GGA-PBEsol gives Ba2Zn4SiGe3O14 [Pm] an E$_{mix}$ (ref. BaZn$_{2}$Si$_{2}$O$_{7}$ and BaZn$_{2}$Ge$_{2}$O$_{7}$, both Cmcm) of 1.195 meV per atom.
BLYP+U predicts that lead oxide (Pb$_{3}$O$_{4}$) [Pbam] has a calculated largest energy gap near the Fermi level of 1.013 eV and a calculated E$_{LUMO}$ − E$_{HOMO}$ of 1.013 eV. In the lab, Pb3O4 (red lead, P42/mbc) shows a band gap of 2.25 eV.
r²SCAN predicts that the (100) surface of V2Ni3 [Cmcm] (6.3 Å film) has a surface energy σ of 2.78 J m⁻².
PET-MAD-S 1.6 (machine-learned potential) predicts that Hf2Pd2Au [Cmcm] (remark: doubtful) has a mean atomic volume of 17.9 Å³ per atom.
r2SCAN+rVV10 predicts that an atomically thin sheet of calcium tin sulfide (CaSn$_{2}$S$_{5}$) [Pmmn] (2-layer-thick film) has an ionization potential (IP) of 6.59 eV.
GGA-PBEsol predicts that a (110) slab of Sc$_{5}$Pt$_{4}$Sn intermetallic [P4/mmm] (9.2 Å thick) has a work function Φ of 3.70 eV.
EAM (force field) gives Fe8Pt [I4/mmm] a shear modulus (VRH average) of 85.96 GPa, a Hill-averaged Young's modulus of 224.8 GPa, an elastic stiffness constant C$_{11}$ of 259.3 GPa, an elastic stiffness constant C$_{12}$ of 161.4 GPa, an elastic stiffness constant C$_{13}$ of 163.8 GPa and an elastic stiffness constant C$_{33}$ of 257.6 GPa.
EV93 gives PbMn2Cl6 [P-31m] a magnetic moment per atom of 1.11 μ_B/atom.
LDA gives the point defect Sn$_\text{Bi}$ in MgCu$_{4}$Bi intermetallic [F$\bar{4}$3m] (doped with 25% tin) a DOS within ~0.4 eV of E$_{F}$ of 0.298 states/eV per atom.
GGA-PBEsol gives a (100) slab of strontium niobium oxide (Sr$_{2}$NbO$_{4}$) [I4/mmm] (10.0 Å thick) a DOS within ~0.2 eV of E$_{F}$ of 0.415 states/eV per atom.
MACE-MPA-0 (machine-learned potential) predicts that a (11$\bar{2}$0) slab of Ni$_{2}$AgCuIn$_{2}$ intermetallic [P3m1] (6.5 Å thick) has a surface energy σ of 0.81 J m⁻².
HSE03 predicts that a (001) slab of francium cadmium iodide (FrCdI$_{3}$) [C2/m] (12.2 Å thick) has an E$_{vac}$ − E$_{CBM}$ of 2.60 eV.